At the GFN1-xTB (tight binding) level, InB3N4 [#215] (at p = 6 GPa) shows a calculated smallest valence-to-conduction band gap at the same k-point of 4.140 eV.